Computed values

Within r2SCAN+rVV10, the reaction In-O + H2 → In-H + H-O of one molecule with one In-O bond in glassy In2O3 (at one 2.13 Å bond picked for a low transition state, with the attacked In bonded to 5 O, and the leaving O to 4 In at angles of 102°, 112° and 141° to the bond, in the product) (remark: a learned potential made the glass; other bonds change too; reducing the cations instead may be far more favourable) is found to have a distance between the attacked In and the leaving O of 3.46 angstrom, an In–H attack distance (target atom to the attacking atom of the molecule) of 1.90 angstrom, a d(H_attacking–H_transferred) of 1.20 angstrom and a distance between the leaving O and the transferred H of 1.02 angstrom.